Calculated properties

compound & case & method & remark & result \\
\hline
α-cristobalite SiO2(101) with 4.9 single silanols per nm² & band of the rock of CH3 bonded to N (mixed with the antisymmetric deformation of CH3 bonded to N; the highest in wavenumber of 3 such; 3 modes per cell) at the reacting site after the step Zn-O-H* + Hf(NMe2)4 → Zn-O-Hf(NMe2)3* + HNMe2 (earlier: ZnMe2 binds at O-H and loses Me as CH4, then H2O replaces the grafted group's Me with OH, releasing CH4), 1.6 nm² cell & r2SCAN+rVV10 & such values missed their lab check in r2SCAN+rVV10; the product may have lower forms & ω$_{harm}$ (lowest mode of the band) 1255 cm^-1; harmonic wavenumber of the highest mode in the band 1282 cm^-1 \\
pristine Ir(111) & band of the C-H stretch of CH bonded to two C and Co (5 modes per cell) at the reacting site after the step CoCp(CO)2 → Co(C5H5)(CO)* + CO*, 1.0 nm² cell & r2SCAN+rVV10 & such values missed their lab check in r2SCAN+rVV10; the product may have lower forms & ω$_{harm}$ (lowest mode of the band) 3199 cm^-1; harmonic wavenumber of the highest mode in the band 3245 cm^-1 \\
Ru(0001) with 0.25 ML of O in hcp hollows, (2×2) & band of the bend of CH bonded to two C and Pt (the 7th highest in wavenumber of 7 such; 2 modes per cell) at the reacting site after the step Pt(MeCp)Me3 → Pt(MeCp)Me2* + Me*, 1.0 nm² cell & r2SCAN+rVV10 & such values missed their lab check in r2SCAN+rVV10; the product may have lower forms & ω$_{harm}$ (lowest mode of the band) 794 cm^-1; harmonic wavenumber of the highest mode in the band 802 cm^-1 \\
fluorinated wurtzite ZnO(0001), with 5.6 bridging F per nm² & band of the symmetric Zn-F stretch of F bonded to three Zn (6 modes per cell), 1.1 nm² cell & r2SCAN+rVV10 & such values missed their lab check in r2SCAN+rVV10; the slab has an unscreened polarization field; less sure, as it couples to atoms that were held & ω$_{harm}$ (lowest mode of the band) 332 cm^-1; harmonic wavenumber of the highest mode in the band 365 cm^-1 \\
amorphous Si$_{3}$N$_{4}$ with 4.3 NH$_{2}$/nm² and 4.3 NH/nm² & band of the umbrella of CH3 bonded to Si (3 modes per cell) at the reacting site after the step N-H* + SiMe3(NMe2) → N-SiMe3* + HNMe2, 1.2 nm² cell & r2SCAN+rVV10 & such values missed their lab check in r2SCAN+rVV10; one small patch, and a learned potential made the glass; the product may have lower forms & ω$_{harm}$ (lowest mode of the band) 1246 cm^-1; harmonic wavenumber of the highest mode in the band 1265 cm^-1; harmonic frequency ω seen with the IR field perpendicular to the surface plane 1263 cm^-1; band position (harmonic, electric vector parallel to the surface) 1253 cm^-1 \\
hydroxylated α-Al$_{2}$O$_{3}$(0001) (15.3 bridging OH/nm²) & band of the bend of OH bonded to two Al (the 3rd highest in wavenumber of 3 such; 4 modes per cell) at the reacting site after the step O-H* + (O)2HfCl2* → (O)3HfCl* + HCl (earlier: HfCl4 binds at O-H and loses Cl as HCl, then the grafted group loses Cl as HCl to another O-H), 1.4 nm² cell & r2SCAN+rVV10 & such values missed their lab check in r2SCAN+rVV10; the product may have lower forms; less sure, as it couples to atoms that were held & ω$_{harm}$ (lowest mode of the band) 745 cm^-1; harmonic wavenumber of the highest mode in the band 789 cm^-1; harmonic frequency ω seen with the IR field perpendicular to the surface plane 775 cm^-1; band position (harmonic, electric vector parallel to the surface) 762 cm^-1 \\
amorphous InGaZnO$_{4}$ with 6.9 OH/nm² & band of the antisymmetric C-H stretch of CH3 bonded to Al (4 modes per cell) at the reacting site before the step O-H* + O-AlMe2* → (O)2AlMe* + CH4 (earlier: AlMe3 monomer binds at O-H and loses Me as CH4), 1.2 nm² cell & r2SCAN+rVV10 & such values missed their lab check in r2SCAN+rVV10; one small patch, and a learned potential made the glass; noisy force constants & ω$_{harm}$ (lowest mode of the band) 3055 cm^-1; harmonic wavenumber of the highest mode in the band 3067 cm^-1 \\
adsorbate-free Si(100) with tilted dimers in a p(2×2) arrangement & band of the C-C stretch of CH3 bonded to C (mixed with the N-C stretch of CH2 bonded to C and N; the 3rd highest in wavenumber of 3 such; 2 modes per cell) at the reacting site after the step Hf(NEtMe)4 → Hf(NEtMe)3* + NEtMe*, 1.2 nm² cell & r2SCAN+rVV10 & the product may have lower forms & ω$_{harm}$ (lowest mode of the band) 896 cm^-1; harmonic wavenumber of the highest mode in the band 909 cm^-1 \\
pristine Cu(100) & band of the antisymmetric deformation of CH3 bonded to Si (mixed with the antisymmetric deformation of CH3 bonded to N; umbrella of CH3 bonded to N; 7 modes per cell) at the reacting site after the step SiMe3(NMe2) → SiMe3* + NMe2*, 1.0 nm² cell & r2SCAN+rVV10 & such values missed their lab check in r2SCAN+rVV10; the product may have lower forms & ω$_{harm}$ (lowest mode of the band) 1408 cm^-1; harmonic wavenumber of the highest mode in the band 1440 cm^-1 \\
chlorine-covered (100) face of Si$_{0.5}$Ge$_{0.5}$ (2×1 phase, one Cl bound to each dimer atom) & band of the Si-Cl stretch of Cl bonded to Si (4 modes per cell), 1.2 nm² cell & r2SCAN+rVV10 & one random arrangement of the alloy & ω$_{harm}$ (lowest mode of the band) 559 cm^-1; harmonic wavenumber of the highest mode in the band 575 cm^-1; harmonic frequency ω seen with the IR field perpendicular to the surface plane 575 cm^-1; band position (harmonic, electric vector parallel to the surface) 560 cm^-1 \\
AlN(10-10), with one NH2 on each top Al and one H on each top N & band of the Al-N stretch of NH2 bonded to Al (4 modes per cell) at the reacting site after the step N-H* + N-Hf(NH2)3* → (N)2Hf(NH2)2* + NH3 (earlier: HfCl4 binds at N-H and loses Cl as HCl, then NH3 replaces the grafted group's Cl with NH2, releasing HCl (three times)), 0.9 nm² cell & r2SCAN+rVV10 & the product may have lower forms & ω$_{harm}$ (lowest mode of the band) 715 cm^-1; harmonic wavenumber of the highest mode in the band 769 cm^-1; harmonic frequency ω seen with the IR field perpendicular to the surface plane 768 cm^-1; band position (harmonic, electric vector parallel to the surface) 744 cm^-1 \\
TiN(100), clean surface & band of the antisymmetric deformation of CH3 bonded to Si (6 modes per cell) at the reacting site after the step SiMe3Cl → SiMe3* + Cl*, 1.2 nm² cell & r2SCAN+rVV10 & such values missed their lab check in r2SCAN+rVV10; the product may have lower forms & ω$_{harm}$ (lowest mode of the band) 1406 cm^-1; harmonic wavenumber of the highest mode in the band 1467 cm^-1 \\
GaN(10$\bar{1}$0), clean surface & band of the antisymmetric Ga-N stretch of N bonded to three Ga and Hf (mixed with the motion of the slab's own bonds; Ga-N stretch of N bonded to three Ga and Hf; the 2nd highest in wavenumber of 3 such; 2 modes per cell) at the reacting site after the step HfCl4 → HfCl3* + Cl*, 1.0 nm² cell & r2SCAN+rVV10 & the product may have lower forms & ω$_{harm}$ (lowest mode of the band) 613 cm^-1; harmonic wavenumber of the highest mode in the band 638 cm^-1 \\
(110) face of zinc-blende ZnS covered with one H$_{2}$S per outermost zinc atom, with one in three molecules dissociated into SH and H & band of the S-H stretch of weakly hydrogen-bonded SH2 bonded to Zn (the 3rd highest in wavenumber of 3 such; 2 modes per cell) at the reacting site before the step S-H* + SiMe3(NMe2) → S-SiMe3* + HNMe2, 1.2 nm² cell & r2SCAN+rVV10 & - & ω$_{harm}$ (lowest mode of the band) 2295 cm^-1; harmonic wavenumber of the highest mode in the band 2329 cm^-1 \\